DFT results

Compound & Symmetry & System & Method & Remark & Result \\
\hline
the gas-phase ion-pair formation e⁻ + HCOOMe → CH2OCHO⁺ + H⁻ + e⁻ & - & parent molecule: methyl formate & ωB97M-V//ωB97X-D3(BJ) & not checked against measurements & minimum energy thermochemically required for the reaction at 0 K 11.19 eV \\
(2×2)-O_fcc/Ir(111) at θ_O = 0.25 & - & O atom (in C10H10Co2O4; bonded to C; O-C 1.15 Å; one of 2 alike) of reacted dicobalt hexacarbonyl tert-butylacetylene (split into C10H10Co2O4 (on Ir), CO (on Ir and O) and CO2 (with O from the slab, with no bond to the surface)), surface coverage 0.98 nm⁻² & r2SCAN+rVV10 & other products may be lower & height along the surface normal, measured from the adsorbate-free slab's topmost heavy atom 2.2 Å \\
gas-phase reaction [Al(SiH3)3]2 → 2 Al(SiH3)3 & - & - & PBE0-D3(BJ) & not checked against measurements & dissociation enthalpy (T = 298 K) 139.9 kJ mol⁻¹; ΔrS(298 K, 1 bar) 238 J/(mol K) \\
a-SiO₂ with a surface OH coverage of 4.1 per nm² & - & reaction Ru(tmm)(CO)3 → Ru(tmm)(CO)2* + CO (Ru(tmm)(CO)3 = tricarbonyl(trimethylenemethane)ruthenium) at a full inhibitor layer of butyltrihydroxysilane (bound by Si(nBu)(OH)3 + H* → SiC4H11O2* + H2O; 2.8 per nm²), cell footprint 1.45 nm², gas pressure set to 10 Pa & transition-state theory on rev-vdW-DF2//r2SCAN+rVV10 & not checked against measurements; from a constrained structure, not a true saddle; one patch of a glass that a learned potential made; the final products' energy is unknown; the slab has a lower form; with estimated vibrations & log10 of the net rate per site in s⁻¹ at 150 °C, for this reaction in the absence of competing ones -37.8; log10 of the net rate per site in s⁻¹ at 250 °C, for this reaction in the absence of competing ones -30.9; log10 of the net rate per site in s⁻¹ at 350 °C, for this reaction in the absence of competing ones -26.2 \\
initially bare Cu(100), after adsorbing 3.9 N per nm² & - & reaction 1/2 N2(g) → N(surface), 1.01 nm² cell & r2SCAN+rVV10 & this method missed its lab check & mean reaction energy between zero coverage and this coverage 0.06 eV; mean energy change of the reaction on going from 1.0 nm⁻² to this coverage 0.02 eV \\
sphalerite-type AlN with Ca and Zr occupying 8.33% and 8.33% of the cation sublattice, respectively & - & fully relaxed, single Al₄₀Ca₄Zr₄N₄₈ SQS & r2SCAN & not checked against measurements & relative energy (wurtzite phase = 0) 62.1 meV per formula unit \\
otherwise H-passivated Si(110) surface & - & reaction SiH4(g) → SiH3* + H* (dissociative adsorption) at two bonded surface atoms (bare Si and bare Si), cell cross-section 1.25 nm² parallel to the surface & transition-state theory on r2SCAN+rVV10 & this method missed its lab check on barriers & log10(k/s⁻¹) from the adsorbed state at 800 °C 10.4 \\
protonolysis channel of the gas-phase NbF₅ + (CH₃)₃CNH₂ reaction leading to Nb((CH₃)₃CNH)F₄ + HF & - & - & ωB97X-D3(BJ) & - & ΔS‡ (298 K, 1 bar, singlet path, vs. separated reactants) -163.9 J/(mol K); ZPE correction to the singlet barrier height measured from the isolated reactants -2.4 kJ mol⁻¹ \\
(1̄11) face of bare monoclinic HfO₂ & - & ordered monolayer of the carboxylic acid C11H5F17O2 (R-COOH → RCOO* + H*, R = 1H,1H,2H,2H-perfluorodecyl, H* on a surface anion), 2.29 molecules per square nanometre, with 1 in the computational cell & rev-vdW-DF2 & this kind of calculation missed its lab check; such tilts were far too large & cant angle of the chains from the surface normal 56 ° \\
transition state of the gas-phase ligand exchange TiCpCl3 + AlH3 → TiHCpCl2 + AlH2Cl & - & singlet channel, step 2 out of 2 & ωB97X-D3(BJ) & - & separation of the aluminum and chlorine atoms between which the reaction forms a bond 2.15 Å; MBO(Al–Cl) for the bond formed during the reaction 0.98 \\
clean C54-TiSi₂(001) & - & C atom (bonded to 2 H, N and C; one of 4 alike) of intact adsorbed SiH2(NEt2)2, surface coverage 0.64 nm⁻² & PBEsol ΔSCF on r2SCAN+rVV10 geometries & its lab check passed, but had no case like this; the thin slab distorts; the surface is metastable, as it has a lower form; partly dissociated, with a bond stretched by over 18% & C 1s binding energy (referenced to the Fermi level, calibrated to one measured line) 285.57 eV \\
loss of one H atom from adsorbed CH₃CC to the Al/Ni-terminated NiAl(110) surface, leaving CH₂CC* and H* & - & - & rev-vdW-DF2 & this method missed its lab check & activation energy (E_a) relative to the adsorbed reactant state 1.32 eV \\
β-Si₃N₄(0001) with 6.0 NH₂ and 6.0 NH per nm², in which F has replaced 4.0 NH₂ per nm² & - & reaction NH2(surface) + 1/2 F2(g) → F(surface) + 1/2 N2(g) + H2(g), simulation cell with a 1.50 nm² cross-section parallel to the surface & rev-vdW-DF2//r2SCAN+rVV10 & not checked against measurements & mean reaction energy between zero coverage and this coverage -2.83 eV \\
ZnGaInO₄ & P2/m & complex of a F interstitial defect and F on the O site, Ga and Zn ordered in rows, charge +2, spin 1, on the O site with 2 Ga and 2 Zn at a mean 1.99 Å, about C1 symmetry, nucleus: In with 6 O at 2.15 to 2.24 Å, 3.08 Å from the atom with the most spin & HSE06 & the defect's images may have set the spin's place; the isotropic part lacks core polarization & A_iso(¹¹⁵In) -8.09 MHz; axial hyperfine parameter b for indium-115 (with A∥ = a + 2b) -0.32 MHz \\
reaction SiCl2I2* → SiCl2I* + I* on Si-terminated ZrSi2(021) (axes c < a < b) & - & - & RPBE//rev-vdW-DF2 & not checked against measurements & ΔE of reaction with adsorbates at infinite separation -1.61 eV \\
vacancy-compensated Mg-doped Pca2₁ Hf₀.₅Zr₀.₅O₂, Mg on 3.12% of cation sites and vacancies on 1.56% of O sites & - & film orientation (111), biaxial strain 0%, one Zr₁₆Hf₁₅MgO₆₃ SQS, switching path: uniform, via tetragonal & HSE06 on r2SCAN+rVV10 geometries & - & calculated band gap E_g (at the transition state) 5.58 eV \\
OH* + * → H* + O* on Al/Rh-terminated RhAl(110), with * a surface site & - & - & optB88-vdW//rev-vdW-DF2 & the same calculation in rev-vdW-DF2 missed its lab check & activation energy (E_a) relative to the adsorbed reactant state 0.85 eV \\
bixbyite In₂O₃ & Ia3̄ & complex of C on the O site and Al on the In site, charge +2, C1 symmetry, atom: the defect's Al, with 3 O, 1 C and 2 In as neighbours & r2SCAN & the structure may be metastable in r2SCAN & Einstein frequency along the stiffest axis (all other atoms fixed) 562 1/cm; Einstein wavenumber along the intermediate principal axis (all other atoms fixed) 535 1/cm; lowest principal Einstein frequency of the atom with the rest of the lattice held fixed 434 1/cm \\
CCH₂CH₂CH(O)CHC adsorbed on the W (110) facet & - & - & RPBE//rev-vdW-DF2 & the same calculation in rev-vdW-DF2 missed its lab check & formation energy relative to CH₄(g), H₂O(g) and H₂(g) 5.53 eV \\
gas-phase dissociation SiH2(NMe2)2 → SiH2(NMe2) + NMe2 & - & - & CCSD(T)//ωB97X-D3(BJ) & not checked against measurements & 0 K bond dissociation energy 4.01 eV \\
hydroxylated (0001) face of hexagonal wurtzite ZnO with OH in bridging positions at 5.6 groups per nm² & - & full inhibitor layer of (dimethylamino)trimethylsilane (bound by SiMe3(NMe2) + H* → SiC3H9* + C2H7N), A = 1.44 nm², θ = 2.8 molecules nm⁻² & r2SCAN+rVV10 & this layer may not form & widest pinhole diameter upon removal of the most weakly adsorbed molecule 5.7 Å; surface coverage θ from the molecules' van der Waals radii 0.90; D_max of the openings in the layer 0.9 Å; mean h_top of the molecules, measured from the surface 3.6 Å \\
process CHF₂OCH₃(g) + e⁻ → CH₃OCHF(g) + F⁺(g) + 2e⁻ & - & parent molecule: difluoromethyl methyl ether & r2SCAN-D4//ωB97X-D3(BJ) & - & minimum energy thermochemically required for the reaction at 0 K 22.69 eV \\
hydrolysis of the Si–O bond of Si(OSiH₃)(CH₃)₂-OSiH₃ (a low-k organosilicate cluster model) in aqueous solution & - & extra explicit H2O: 3, medium: pure water, mechanism: associative & PBE0-D3(BJ)/SMD//B3LYP-D4 & this method missed its lab check & ΔG(separated reactants → reactant complex) at 25 °C 21.8 kJ mol⁻¹; first transition-state free energy referenced to the reactants at infinite separation (silicon–oxygen bond formation, 25 °C) 127.3 kJ mol⁻¹; ΔG of the first intermediate (adduct) vs. separated reactants at 25 °C 116.0 kJ mol⁻¹; Gibbs free energy change from the separated reactants to the second intermediate, an adduct, at 25 °C 127.2 kJ mol⁻¹; Gibbs free energy of the product complex relative to the separated reactants at 25 °C 29.5 kJ mol⁻¹ \\
monoclinic Ga₂O₃ & - & As on the Ga site, Wyckoff position 4i, 6-fold coordinated by O, average bond length 2.00 Å & HSE06 & - & closest arsenic–oxygen distance, charge state +2 1.82 Å; off-center distance of the As dopant, charge state +2 0.04 Å; closest arsenic–oxygen distance, charge state 0 1.88 Å; off-center distance of the As dopant, charge state 0 0.11 Å \\